Calculated properties

## α-quartz SiO2(0001) with 9.7 geminal silanols per nm², C atom (in C2H6Al; bonded to 3 H and Al; one of 2 alike) of the adsorbed product of the step O-H* + AlMe3 → O-AlMe2* + CH4, coverage 0.70 per nm²
HSE06 ΔSCF on r2SCAN+rVV10 geometries results
remark: its lab check passed, but had no case like this; the product may have lower forms
core-level C 1s binding energy (from the vacuum level of the adsorbate-free surface, calibrated to one measured line): 288.64 eV

## a-Ga2O3, O atom (bonded to 3 Ga; 2.83 Å from the defect) at an O vacancy (charge 0; the missing O was bonded to 3 Ga; nearest metals Ga at 1.4 Å, Ga at 1.6 Å, Ga at 2.3 Å, Ga at 3.1 Å and Ga at 3.6 Å)
LAK on r2SCAN geometries results
remark: such values missed their lab check; a learned potential made the glass
quadrupole coupling C_Q of ¹⁷O: 5.96 MHz